DFT results

crystal & symmetry & case & functional & result \\
\hline
MnZn3 & P4/mmm & +2.25% biaxial strain in the (100) plane & DFT (PBE) & magnetic moment per atom 0.00 μB/atom \\
NbS2Cl2 & C2/m & - & HSE06@PBE & theoretical minimum vertical band gap 2.334 eV \\